zinc aluminate spinel (space group Fd-3m)
functional: r²SCAN+rVV10
formation energy from the elements: -2.95 eV atom⁻¹
experiment: formation enthalpy = -2071 kJ/mol (298 K)

monoclinic Sr5Ti4O11(O2)2 (space group C2/m)
functional: r²SCAN+U
formation energy from the elements: -3.12 eV atom⁻¹

MnCo7As24 (space group R-3)
functional: r²SCAN
crystallographic density Dx: 6.73 g cm⁻³
decomposition energy (negative if stable): 19 meV/atom
cohesive energy per atom: 3.55 eV atom⁻¹
electronic density of states at the Fermi level N(EF): 0.16 per eV per atom

orthorhombic W2FeB2 (space group Immm)
functional: r²SCAN
theoretical band gap Eg: 0.00 eV

tetragonal K2VO(P2O7) (space group P4bm)
functional: r²SCAN+U
volume increase of the Li-filled structure relative to the unfilled host: 2.5 %
average lithium insertion voltage: 1.09 V
energy above competing phases after full Li insertion: 134 meV/atom
lithium atoms accommodated per host formula unit: 1
average binding energy of interstitial Li: 1.09 eV

rhombohedral Ba4NiPt3Si4 (space group R3)
functional: r²SCAN
rigidity modulus: 32 GPa
Young modulus: 83 GPa

tetragonal Cu2CdO4 (space group I41/amd)
functional: r²SCAN
magnetization M: 0.00 μ_B/atom

Ca2IrN (space group Cmcm), (150) surface
functional: LDA
electron work function: 2.89 eV

orthorhombic InAlGeO5 (space group Pbam)
functional: r²SCAN
magnetization M: 0.00 μ_B/atom

tetragonal Cu5ZnSe4 (space group P-4)
functional: r²SCAN
volume: 17.7 Å³ per atom

orthorhombic YbSc4O6 (013) surface (space group Cmcm)
functional: GGA-PBEsol
E_surf: 1.21 J m-2

CoNi2B (space group Pnma), (111) surface
functional: r²SCAN
E_surf: 2.49 J m-2